Simulation summary

1. amorphous InGaZnO4 (cooled at 270 K/ps), Zn atom (neighbours O at 1.93, 2.00 and 2.04 Å; H at 1.69 Å; nearest metal Zn at 2.83 Å; 1.64 Å from the defect) at an O vacancy holding one H (charge +1; as H on metal; the missing O was bonded to 1 In, 1 Ga and 2 Zn; nearest metals Zn at 1.6 Å, In at 2.2 Å, Zn at 2.6 Å, Ga at 3.1 Å and In at 3.4 Å): r2SCAN meta-GGA (remark: not checked against measurements; a learned potential made the glass; includes a lasting rearrangement of the glass; without the cell's charged background, about 0.2 eV higher per unit of positive charge; with the core hole its sign may differ) Zn 1s BE shift (initial state only) vs. mean Zn BE of the defect-free film 0.40 eV, initial-state contribution to the Zn 1s binding energy shift, referenced to the same atom with no defect present 0.36 eV